{"formula": "titanium disilicide (TiSi2)", "sg": "#70", "case": "H hopping between interstitial positions, no tunneling, direction unspecified", "xc": "r2SCAN + harmonic transition-state theory", "remark": "not checked against measurements", "deuterium-to-hydrogen diffusivity ratio at 100 °C": 0.75, "deuterium-to-hydrogen diffusivity ratio at 400 °C": 0.73, "deuterium-to-hydrogen diffusivity ratio at 800 °C": 0.71}
{"formula": "TaC", "sg": "Fm-3m", "case": "H migration by the interstitial mechanism, no tunneling", "xc": "r2SCAN + harmonic transition-state theory", "remark": "not checked against measurements; most of the impurity would be trapped at vacancies, so a measured diffusivity would be lower", "deuterium-to-hydrogen diffusivity ratio at 100 °C": 0.30, "deuterium-to-hydrogen diffusivity ratio at 400 °C": 0.49, "deuterium-to-hydrogen diffusivity ratio at 800 °C": 0.60}
{"formula": "Mo3Al", "sg": "#223", "case": "H hopping between interstitial positions, no tunneling", "xc": "r2SCAN + harmonic transition-state theory", "remark": "not checked against measurements", "deuterium-to-hydrogen diffusivity ratio at 100 °C": 0.77, "deuterium-to-hydrogen diffusivity ratio at 400 °C": 0.74, "deuterium-to-hydrogen diffusivity ratio at 800 °C": 0.72}
{"formula": "Ti2N", "sg": "P42/mnm", "case": "H migration by the interstitial mechanism, no tunneling, direction unspecified", "xc": "r2SCAN + harmonic transition-state theory", "remark": "not checked against measurements; rough, as the barrier is comparable to kT", "deuterium-to-hydrogen diffusivity ratio at 100 °C": 0.57, "deuterium-to-hydrogen diffusivity ratio at 400 °C": 0.66, "deuterium-to-hydrogen diffusivity ratio at 800 °C": 0.69}
{"formula": "Pd", "sg": "Fm-3m", "case": "H migration by the interstitial mechanism, no tunneling", "xc": "r2SCAN + harmonic transition-state theory", "remark": "this method missed its lab check on activation energies; run without spin, though r2SCAN would give the crystal moments", "deuterium-to-hydrogen diffusivity ratio at 100 °C": 1.51, "deuterium-to-hydrogen diffusivity ratio at 400 °C": 0.93, "deuterium-to-hydrogen diffusivity ratio at 800 °C": 0.79}
{"formula": "osmium (Os)", "sg": "#194", "case": "H hopping between interstitial positions, no tunneling, direction unspecified", "xc": "r2SCAN + harmonic transition-state theory", "remark": "this method missed its lab check on activation energies", "deuterium-to-hydrogen diffusivity ratio at 100 °C": 1.62, "deuterium-to-hydrogen diffusivity ratio at 400 °C": 1.02, "deuterium-to-hydrogen diffusivity ratio at 800 °C": 0.84}
{"formula": "TiSi", "sg": "Pnma", "case": "H migration by the interstitial mechanism, no tunneling, direction unspecified", "xc": "r2SCAN + harmonic transition-state theory", "remark": "not checked against measurements", "deuterium-to-hydrogen diffusivity ratio at 100 °C": 1.07, "deuterium-to-hydrogen diffusivity ratio at 400 °C": 0.87, "deuterium-to-hydrogen diffusivity ratio at 800 °C": 0.78}
{"formula": "Ti2CN", "sg": "#141", "case": "H hopping between interstitial positions, no tunneling, direction unspecified", "xc": "r2SCAN + harmonic transition-state theory", "remark": "not checked against measurements; most of the impurity would be trapped at vacancies, so a measured diffusivity would be lower", "deuterium-to-hydrogen diffusivity ratio at 100 °C": 0.30, "deuterium-to-hydrogen diffusivity ratio at 400 °C": 0.52, "deuterium-to-hydrogen diffusivity ratio at 800 °C": 0.64}